DFT results

crystal  space group  case  functional  remark  result
polar orthorhombic (Pca21) ZrO2 with Mg on 3.12% of the cation sites and compensating vacancies on 1.56% of the O sites  -  (111) film at 0% biaxial strain, one quasi-random Zr31MgO63 cell, lowest unconstrained path found for polarization reversal in 32 formula units  PBEsol  not checked against measurements; its saddle is one of uniform reversal  polarization switching barrier 28.0 meV per formula unit
V_N defect in the interface region of Si3N4 on Si(001)  -  2.1 Å into the amorphous Si3N4 from interface 1, total charge +1, reaction: among the atoms of the N vacancy + H2, a step that breaks Si-Si and H-H and forms Si-H and Si-H  r2SCAN + transition-state theory with a kT/h prefactor  one path at one site in one model; a more direct path may be much lower; not checked against measurements  log10 of the zero-point-energy-corrected forward reaction frequency in Hz (s⁻¹) at 125 °C -2.6; log10 of the zero-point-energy-corrected forward reaction frequency in Hz (s⁻¹) at 400 °C 4.0; log10 kr (s⁻¹, ZPE-corrected, T = 125 °C) -15.2; log10 kr (s⁻¹, ZPE-corrected, T = 400 °C) -3.5
Mo (110), bare  -  reaction SiMe3(NHSiMe3) → hmds* + H* (by N-H scission; SiMe3(NHSiMe3) = hexamethyldisilazane), slab cell with a surface area of 1.12 nm²  rev-vdW-DF2//r2SCAN+rVV10  not checked against measurements  reaction energy to the adsorbed products, relative to the separated reactants -1.35 eV
NH2/NH-terminated amorphous Si3N4 (4.3 NH2/nm², 4.3 NH/nm²)  -  reaction N-H* + Si(nBu)(OH)3 → N-Si(nBu)(OH)2* + H2O (Si(nBu)(OH)3 = butyltrihydroxysilane), 10 Pa gas pressure, 1.16 nm² cell  transition-state theory on HSE06-D3(BJ)//r2SCAN+rVV10  r2SCAN+rVV10 missed its lab check on sticking probabilities; its edge-sharing tetrahedra may be unusually reactive; one patch of a glass that a learned potential made; the slab has a lower form; with estimated vibrations  log10 of the rate constant from the adsorbed state in s⁻¹ at 250 °C -3.3
EtI adsorbed on amorphous SiO2 with 4.1 OH per nm²  -  molecular adsorbate, areal density 0.69 nm⁻²  ωB97M-V//r2SCAN+rVV10  the same calculation in r2SCAN+rVV10 missed its lab check; one small patch, and a learned potential made the glass; the surface is metastable, as it has a lower form  adsorption energy (negative if bound) -0.76 eV
HCl adsorbed on fluorinated anatase TiO2(001), with 4.7 terminal F per nm²  -  molecular adsorbate, areal density 0.78 nm⁻²  r2SCAN+rVV10  not checked against measurements; the real surface's reconstruction is left out  adsorption energy (negative if bound) -0.47 eV
elementary step Ru(CH3)(CO)* + * → Ru(CH3)* + CO* on Ru(0001)  -  -  optB88-vdW//rev-vdW-DF2  this method puts whole depositions too far uphill  reaction energy with each species adsorbed separately -0.13 eV
Sn on Se's site in free-standing monolayer 2H-MoSe2  -  -  rev-vdW-DF2  not checked against measurements  formation energy when neutral (from α-Sn and solid Se) 2.56 eV
LaAl4  I4/mmm, No. 139  structure optimized with r2SCAN  PBEsol  -  average carrier speed at the Fermi level 6.65 ×10⁵ m/s
the gas-phase reaction GeMe3(OiPr) → GeHMe3 + Me2CO  -  -  PBE0-D3(BJ)  not checked against measurements  heat of reaction at 298 K (ΔH, negative if exothermic) 90.7 kJ mol⁻¹; ΔrS(298 K, 1 bar) 169 J/(mol K)
gas-phase dissociation MoCp(NO) → MoCp + NO  -  -  B2GP-PLYP-D3(BJ)//ωB97X-D3(BJ)  not checked against measurements; a ground state's spin is unsure  bond strength (BDE, 0 K) 3.25 eV
interstitial O in amorphous Ga-Zn oxide (Ga:Zn = 1:5)  -  at a site where it rests at charge 0 as a peroxide ion, with O bonded to Zn at 1.94 Å, Zn at 2.00 Å, and O bonded to Zn at 1.96 Å, Zn at 1.97 Å  r2SCAN  a learned potential made the glass; not checked against measurements, and a related check on crystals missed; a single hole may be bound too weakly; one site in one model  effective two-electron correlation energy (U_eff) -0.04 eV
the reaction W(CO)2* → W(CO)* + CO* on Si-terminated tetragonal WSi2(112)  -  -  r2SCAN+rVV10//rev-vdW-DF2  the same calculation in rev-vdW-DF2 missed its lab check; the top lies below the separated reactants or products  activation barrier relative to the adsorbed reactant 1.45 eV
GeH2F-GeH3 + F⁻ reaction in water (Ge-Ge cleavage, Ge cluster model)  -  3 additional explicit water molecules, 1 M etchant, direct pathway without adduct formation  LC-ωPBE-D3(BJ)/SMD//B3LYP-D4  this method missed its lab check  G(reactant complex) − G(separated reactants) at 25 °C 41.6 kJ mol⁻¹; Gibbs energy of the first transition state relative to the separated reactants (Ge-F forms, Ge-O forms and Ge-Ge breaks, 25 °C) 145.5 kJ/mol; intermediate free energy referenced to the free reactants (bond broken, entering group bonded to the centre, 25 °C) 139.7 kJ mol⁻¹; Gibbs free energy of the second transition state (H transfer) relative to the separated reactants at 25 °C 143.6 kJ mol⁻¹; ΔG of the product complex vs. separated reactants (25 °C) 19.2 kJ mol⁻¹
bare RuAl (110) substrate  -  reacted AlMe2(OiPr) (split into C4H10AlO (on Al and Ru) and CH3 (on Ru)), coverage = 1.00/nm2  r2SCAN on r2SCAN+rVV10 geometries  other products may be lower  adsorbate-modified work function 3.88 eV
4H-SiC  -  H-Sc pair (H_i–Sc_Si), 4H polytype, charge 0, Cs symmetry, local vibrational mode: the 3rd highest of 4, a bend or wag of H across its bond to C  r2SCAN  may lie within the host's longitudinal optical band  fraction of the mode's kinetic energy localized on the defect's H atom 0.74; angle between the c axis and the displacement of the defect H atom 90 degrees